Computed values

At the DD-PBE0 on HSE06 geometries level, substitutional Rh (Rh<sub>C</sub>) in cubic diamond (C) (q = 0, S = 1/2, approximately C_3v symmetry) shows a net unpaired spin on all carbon atoms combined of 0.72 electrons and a net unpaired spin on all rhodium atoms combined of 0.28 electrons.

According to r²SCAN, Na on W's site in amorphous W50Si20N30 (mean over sites) (remark: not checked against measurements; a learned potential made the glass; some hops differ from the host atom's; only 1 site gave a value; sites were chosen for an easy hop of the host's atom) has a ΔQ relative to W self-diffusion (ΔE<sub>m</sub> − E<sub>b</sub>, vacancy mechanism, E<sub>b</sub> > 0 for attraction) of -1.12 eV.

At the HSE06 + one-dimensional multiphonon theory level, a vacant Sr site (Va<sub>Sr</sub>) in tetragonal TiSrO<sub>3</sub> (total magnetic moment 1 μB for q = -1 and 0 μB for q = -2) (remark: one charge is never the lowest (negative U); depends on the cell's size; may include a distortion of the host itself; such values missed their lab check badly, and real capture can be far faster) shows an electron trapping cross-section at 300 K, direct multiphonon mechanism, trap charge -1 before capture of 1.3e-22 cm², an electron trapping cross-section at 150 K, direct multiphonon mechanism, trap charge -1 before capture of 8.2e-24 cm², an electron trapping cross-section at 450 K, direct multiphonon mechanism, trap charge -1 before capture of 1.3e-21 cm², a direct multiphonon rate coefficient for electron capture at T = 300 K into the defect with initial charge q = -1 of 1.5e-15 cm³/s and an activation energy of the electron capture cross-section near 300 K, charge state -1 of 0.13 eV.

According to r²SCAN, TiSi2 (space group Fddd) (C54 structure, axes b < a < c, in compression along [100], other stresses relaxed) (remark: past the first instability in r2SCAN) has a length of the most stretched Si–Si bond at 12% compressive strain of 2.530 Å, a length of the most stretched Si–Si bond at 14% compressive strain of 2.540 Å, a length of the most stretched Si–Si bond at 14.8% compressive strain of 2.552 Å and a length of the most stretched Si–Si bond at 15% compressive strain of 2.559 Å.

According to r²SCAN-D4/SMD//B3LYP-D4, hydrolytic Si–N scission mediated by aqueous HF in a Si(NHSiH<sub>3</sub>)<sub>2</sub>F-NHSiH<sub>3</sub> cluster representing silicon nitride (plus 3 explicit H2O, etchant conc. 1 M, proceeding associatively on a path other than the lowest found) (remark: this method missed its lab check; ωB97M-V's Si-N barriers are far below those from measured etch rates) has a maximum Gibbs energy rise from the reactants or any minimum to a later transition state at 25 °C of 48.6 kJ/mol.

At the PBEsol level, Pbcn-Hf<sub>0.5</sub>Zr<sub>0.5</sub>O<sub>2</sub> containing 3.12 at.% La (cation basis) and 1.56 at.% F (anion basis) (σ = 0, single SQS configuration, Zr<sub>16</sub>Hf<sub>15</sub>LaO<sub>63</sub>F) (remark: not checked against measurements) shows a min(a<sub>pc</sub>, b<sub>pc</sub>, c<sub>pc</sub>) of 4.977 Å, an intermediate pseudocubic lattice constant of 5.208 Å and a longest pseudocubic lattice constant of 5.693 Å.

According to HSE06 ΔSCF on r²SCAN+rVV10 geometries, a surface O atom (bonded to H and 2 Hf, and to Hf of the adsorbate; 0.2 Å above the adsorbate-free surface's top heavy atom) beside the adsorbed product of the step O-Hf(NMe2)3* + H2O → O-Hf(NMe2)2(OH)* + HNMe2 (earlier: Hf(NMe2)4 binds at O-H and loses NMe2 as HNMe2) on HfO<sub>2</sub>(001) (monoclinic, hydroxylated, bridging OH at 7.6 nm⁻²) (adsorption density 0.95 nm⁻²) (remark: its lab check passed, but had no case like this; the product may have lower forms) has an E<sub>B</sub>(O 1s) (adsorbate-free surface E<sub>vac</sub> = 0, calibrated to one experimental line) of 537.14 eV and an O 1s BE shift from the substrate signal of 1.83 eV.

According to ωB97X-D3(BJ), the gas-phase reaction CoCp2 + SiF(OSiH3)3 → CoCpF + Si(OSiH3)3(cyclo[CHCHCHCHCH]) (second reactant: a molecular model of a fluoride; surface modeled: silica) has a change in entropy from reactants to products at 298 K and 1 bar of 36.9 J/(mol K) and a ZPE correction to ΔH<sub>rxn</sub> of -2.0 kJ/mol.

According to RPBE, VSi<sub>2</sub> (space group P6<sub>2</sub>22) (C40-type, sheared along [-12-10] on the (0001) plane, remaining stresses relaxed to zero) has a Cauchy shear stress at 19.2% shear strain of 21.1 GPa, a Cauchy shear stress at 20% shear strain of 21.2 GPa, a Cauchy shear stress at 21% shear strain of 21.0 GPa and a Cauchy shear stress at 24.5% shear strain of 7.69 GPa.

At the optB88-vdW//rev-vdW-DF2 level, the reaction Al(CH3CH(CH2)CH3)I* → AlI* + CH3CH(CH2)CH3* on Al/Cu-terminated η2-CuAl(001) (axes b < c < a) (remark: this method puts whole depositions too far uphill) shows an energy change of the surface reaction, each species adsorbed on its own of -0.19 eV.

According to r²SCAN + T-matrix and Boltzmann transport, Pd on the Si site (Pd<sub>Si</sub>) in 4H-SiC (space group P6<sub>3</sub>mc) (4H, hex. Si site, net charge +2, 1E+20 defects/cc, excl. free-carrier scattering) (remark: this method missed its lab check on dopants that give free carriers; the defect's scattering is probably a little low) has an avg. phonon-defect relaxation rate 1/τ<sub>def</sub> (f = 2 THz) of 1.2 ns⁻¹, an avg. phonon-defect relaxation rate 1/τ<sub>def</sub> (f = 3 THz) of 15 ns⁻¹, an avg. phonon-defect relaxation rate 1/τ<sub>def</sub> (f = 4 THz) of 470 ns⁻¹, an avg. phonon-defect relaxation rate 1/τ<sub>def</sub> (f = 6 THz) of 78 ns⁻¹, an avg. phonon-defect relaxation rate 1/τ<sub>def</sub> (f = 8 THz) of 70 ns⁻¹ and an avg. phonon-defect relaxation rate 1/τ<sub>def</sub> (f = 12 THz) of 100 ns⁻¹.

According to HSE06 on r²SCAN geometries, a Ga atom (bonded to 4 O; 3.54 Å from the defect) at an O vacancy (charge +2; the missing O was bonded to 3 In; nearest metals In at 2.2 Å, In at 2.5 Å, In at 3.1 Å, Ga at 3.5 Å and In at 3.5 Å) in amorphous In-Ga-Zn oxide (In:Ga:Zn = 3:1:1) (remark: such values missed their lab check; a learned potential made the glass) has a nuclear quadrupole coupling constant C_Q of ⁷¹Ga of -24.0 MHz.